Simulation summary

With HSE06, we obtain for CrP (No. 109) a calculated Eg of 0.00 eV. Calculations on a neutral vacancy on the Cd sublattice (V_Cd) (next to 1 S and 3 Se) in Cd3ZnSSe3 (No. 38) (32-atom simulation cell) with rev-vdW-DF2 yield a calculated maximum bandgap in the neighbourhood of the Fermi energy of 0.792 eV and a calculated highest occupied to lowest unoccupied eigenvalue gap of 0.000 eV. Calculations on a neutral vacancy on the Sc sublattice (V_Sc) in Sc2HfNiCu2Al3 (No. 8) (27-atom simulation cell) with r²SCAN yield an electronic density of states near the Fermi level (within about 0.4 eV) of 0.562 states/eV per atom. Calculations on LuSc3Ge4 (Cm) with SOGGA yield a formation energy from the elements of -0.92 eV/atom. Calculations on Au on the Pt site (Au_Pt) in PtNiGe2 (No. 11) (doped with 25% gold) with r2SCAN+rVV10 yield an electronic density of states near the Fermi level (within about 0.4 eV) of 0.340 states/eV per atom. With r²SCAN, we obtain for the (010) surface plane of La4N2O3 (No. 12) (3.7 Å slab) a calculated Eg (direct) of 1.727 eV. With HSE06, we obtain for the (001) surface plane of V4Al5 (No. 139) (3.5 Å slab) (remark: doubtful: it includes the strain energy of another functional's geometry) a γ_surf of 1.98 J/m2. With DD-r2SCANH, we obtain for Cd on the Ge site (Cd_Ge) in Zr3GeO8 (No. 121) (1 out of 4) a calculated maximum bandgap in the neighbourhood of the Fermi energy of 4.594 eV, a calculated highest occupied to lowest unoccupied eigenvalue gap of 0.000 eV, a cell spin magnetic moment of 2 Bohr magnetons and a highest spin magnetic moment among all atomic sites of 0.332 Bohr magnetons. Calculations on the (100) surface of SrMnNiGe2 (I-4m2) (4.1 Å film) with HSE12s (remark: doubtful: it includes the strain energy of another functional's geometry) yield a γ_surf of 0.71 J/m2. With TM, we obtain for a nanosheet of Hf3S2SeTe3 (No. 157) (3-layer stack) a calculated Eg of 0.00 eV. Calculations on the (100) surface plane of YbMn2Ge2 (No. 139) (3.9 Å slab) with HSE06 (remark: doubtful: it includes the strain energy of another functional's geometry) yield a γ_surf of 1.09 J/m2. With PBEsol+DMFT, we obtain for SrCrF6 (R-3m) a largest long-lived d-shell local moment in the paramagnetic state of 1.963 Bohr magnetons and a largest instantaneous d-shell magnetic moment of 2.205 Bohr magnetons. With MACE-MPA-0 (machine-learned potential), we obtain for Si on the Al site (Si_Al) in Hf2PdAl3 (No. 194) (1 out of 18) an energy of substitution of 0.08 eV. Calculations on As substituting for Co in fluorite-type CoSi2 (Fm-3m) (1 in 8) with r2SCAN+rVV10 yield an energy of substitution of 2.68 eV. Calculations on a neutral Cd vacancy in CdAl2SnO6 (R3) (40-atom cell) with PBEsol yield a calculated maximum bandgap in the neighbourhood of the Fermi energy of 2.183 eV and a calculated highest occupied to lowest unoccupied eigenvalue gap of 0.000 eV. Calculations on neutral interstitial Mn (Mn_i) in Mn4CrO8 (No. 12) (26-atom simulation cell, with respect to the elemental phases) with r2SCAN+rVV10 (remark: not the ground state) yield an energy of formation of -2.83 eV.